Simulation summary

formula, functional, Al-C distance in the transition state (breaking bond) [Å], magnitude of the transition state's imaginary frequency (rigid slab) [cm-1], net Bader charge on the adsorbate in the transition state [e], zero-point correction to the forward barrier [eV]
the reaction Al(CH3CH(CH2)CH3)F2* → AlF2* + CH3CH(CH2)CH3* on Al-terminated NiAl(100), rev-vdW-DF2, 2.42, 66, -1.30, -0.03